DFT results

| compound | space group | system | method | ΔEf [eV/atom] |
|---|---|---|---|---|
| InSb3S6 | Cmc21 | sheet, 1 layer | rVV10 | -0.27 |
| ordered W0.6Mo0.4 | Fmmm | - | SevenNet-l3i5 (machine-learned potential) | -0.03 |
| Al6As5Se | C2/m | - | MACE-MPA-0 (machine-learned potential) | -0.30 |
| WPt9In2 | P4/mmm | - | r2SCAN+SOC | -0.36 |